Ni3PdO6 [R3] / r2SCAN+U shifted to the HSE06 gap / n_⊥c (λ = 589 nm) 3.82 / index of refraction along c at a wavelength of 589 nm 3.85
Rb2Pu2HfS6 [C2/m] / r2SCAN+rVV10 / magnitude of the Hf quadrupole coupling constant 191 MHz / highest Hf NQR frequency 40.8 MHz
Rb2AgPS4 [P-1] / r2SCAN+rVV10 / electron effective mass for density of states calculations 1.6 mₑ / electron effective density of states (Nc) at 300 K 5.2e+19 cm⁻³ / energy distance from the lowest conduction band to the next 0.12 eV / valence-band hole effective mass 2.6 mₑ / m*_DOS,h 3.8 mₑ / VB effective density of states at 300 K 1.8e+20 cm⁻³
La2Pd6GeB [R-3m] / r²SCAN / reflectance (λ = 450 nm) 43 % / reflectance (λ = 550 nm) 50 % / reflectance (λ = 633 nm) 49 % / reflectance (λ = 650 nm) 49 %
Rb3PaS4 [Cmmm] / HSE / theoretical direct band gap 2.88 eV / theoretical E_g^SOC 2.52 eV / theoretical spin-orbit-corrected direct band-gap energy 2.66 eV
Ca2Ni2Al3 [C2/m] / r²SCAN / Ni 3d electron count per atom (filled states) 9.0 / DOS-weighted average of E − E_F over occupied Ni 3d states -1.95 eV / Al 3p electron count per atom (filled states) 2.7 / DOS-weighted average of E − E_F over occupied Al 3p states -2.78 eV
NaCaYCl6 [P-31c] / r2SCAN+rVV10 / electron effective mass for density of states calculations 4.1 mₑ / electron effective density of states (Nc) at 300 K 2.1e+20 cm⁻³ / energy distance from the lowest conduction band to the next 0.00 eV / valence-band hole effective mass 2.5 mₑ / m*_DOS,h 3.6 mₑ / VB effective density of states at 300 K 1.7e+20 cm⁻³
RbAl3P6O20 [C2221] / r²SCAN / Rb 4p electron count per atom (filled states) 6.0 / Rb 4p-band center vs. VBM (occupied states) -8.02 eV / Al 3p electron count per atom (filled states) 0.7 / Al 3p-band center vs. VBM (occupied states) -5.22 eV / P 3p electron count per atom (filled states) 1.1 / P 3p-band center vs. VBM (occupied states) -5.51 eV
RbAuI2Br2 [P21/c] / r2SCAN+rVV10 / nearest-neighbour bond length d(Au–Br) 2.46 Å / nearest-neighbour bond length d(Au–I) 2.66 Å / nearest-neighbour bond length d(Rb–Br) 3.53 Å
C12H9FN2O [Cc] / r2SCAN+rVV10 / stiffness coefficient c11 19.6 GPa / stiffness coefficient c12 11.9 GPa / stiffness coefficient c13 12.6 GPa / stiffness coefficient c22 30.4 GPa / stiffness coefficient c23 11.5 GPa / stiffness coefficient c33 13.3 GPa
YPdPt4 [F-43m] / r²SCAN / Y 4d partial density of states at the Fermi level per eV per Y atom 0.51 / Pd 4d partial density of states at the Fermi level per eV per Pd atom 0.24 / Pt 5d partial density of states at the Fermi level per eV per Pt atom 0.49
Gd3BiRu4O14 [R-3m] / r²SCAN / Bi 6p electron count per atom (filled states) 1.2 / Bi 6p-band center vs. VBM (occupied states) -5.37 eV / Ru 4d electron count per atom (filled states) 5.9 / Ru 4d-band center vs. VBM (occupied states) -3.57 eV / O 2p electron count per atom (filled states) 4.9 / O 2p-band center vs. VBM (occupied states) -4.37 eV
TmNiSi2 [Cmcm] / r²SCAN / volume 16 Å³ per atom
ordered Ta1.5Nb1.5W [Pmmm] / r²SCAN / volume 17 Å³ per atom
BaAg2RuBr8 [P-1] / r2SCAN+rVV10 / EFG V_zz (Ru) 14.8 ×10²¹ V/m² / EFG asymmetry parameter η at the Ru site 0.39 / magnitude of the Ru quadrupole coupling constant 164 MHz / highest Ru NQR frequency 48.0 MHz
Fe5Co2 [I4/mmm] / r²SCAN / interband contribution to ε_2 at 3 eV 17 / interband contribution to ε_2 at 5 eV 5.4
La4AuAsS2 [P2/m] / r2SCAN+rVV10 / average Bader charge of La 1.59 e / average Bader charge of Au -1.55 e / average Bader charge of As -1.79 e / average Bader charge of S -1.52 e
NaSc2F7 [Cmmm] / r²SCAN / electron effective mass for density of states calculations 3.7 mₑ / electron effective density of states (Nc) at 300 K 1.8e+20 cm⁻³ / energy distance from the lowest conduction band to the next 0.10 eV / valence-band hole effective mass 5.0 mₑ / m*_DOS,h 12 mₑ / VB effective density of states at 300 K 1.1e+21 cm⁻³
Fr2PCl7 [Fm-3m] / r2SCAN+rVV10 / volume 29 Å³ per atom
ZnAl6 [Cmcm] / r²SCAN / interband contribution to ε_2 at 3 eV 6.0 / interband contribution to ε_2 at 5 eV 1.3
La8SiSe4S3 [R-3m] / r2SCAN+rVV10 / EFG V_zz (Si) 0.06 ×10²¹ V/m² / EFG asymmetry parameter η at the Si site 0.00 / EFG V_zz (S) -0.76 ×10²¹ V/m² / EFG asymmetry parameter η at the S site 0.38 / magnitude of the S quadrupole coupling constant 1.28 MHz / highest S NQR frequency 0.657 MHz
Li2BiS3 [P-1] / r²SCAN / average electron effective mass 0.38 mₑ
KHfSe2F [P21/m] / r2SCAN+rVV10 / nearest-neighbour bond length d(Hf–F) 1.97 Å / nearest-neighbour bond length d(K–F) 2.57 Å / nearest-neighbour bond length d(Hf–Se) 2.62 Å
Hg2PaCl5 [I4/mmm] / r2SCAN+rVV10 / avg. Bader vol. (Hg) 34.7 Å^3 / avg. Bader vol. (Pa) 18.8 Å^3 / avg. Bader vol. (Cl) 32.4 Å^3
Ca5Mg4 [I4/mmm] / r²SCAN / volume-normalised absorption cross-section of a small spherical particle in water over 400–700 nm 39 μm²/μm³ / volume-normalised absorption cross-section of a small spherical particle in water over 700–1350 nm 4.1 μm²/μm³
NbSI [F-43m] / r2SCAN+rVV10 / ΔE_f -1.0 eV per atom
C10H10N12NiO2 [P21/c] / r2SCAN+rVV10 / nearest-neighbour bond length d(O–H) 0.98 Å / nearest-neighbour bond length d(C–H) 1.08 Å / d_NN(N–N) 1.31 Å / nearest-neighbour bond length d(C–N) 1.33 Å / nearest-neighbour bond length d(Ni–O) 2.06 Å
SrLa3Ir8 [R3m] / r²SCAN / spectral position of the reflectivity minimum 670 nm / reflectivity at the dip 68 %
K2TcI4Cl2 [C2/m] / r2SCAN+rVV10 shifted to the HSE06 gap / theoretical offset of the absorption onset above the band gap 0.29 eV / direct absorption onset at α = 10 μm⁻¹ 2.36 eV / absorption coefficient at 589 nm from direct transitions 0.39 per μm / ideal solar cell efficiency η (thickness L = 0.5 μm, direct absorption) 17.2 %
Pd6PtAu [C2/m] / r²SCAN / density of states at the Fermi level with spin-orbit coupling 1.46 per eV per atom
Mg2Pt3Si [R-3m] / r²SCAN / stiffness coefficient c11 294 GPa / stiffness coefficient c12 103 GPa / stiffness coefficient c13 96.9 GPa / stiffness coefficient c33 317 GPa / stiffness coefficient c44 47.9 GPa / stiffness coefficient c14 10.2 GPa
La3FeZn [C2/m] / r²SCAN / average Bader charge of La 0.77 e / average Bader charge of Fe -1.04 e / average Bader charge of Zn -1.27 e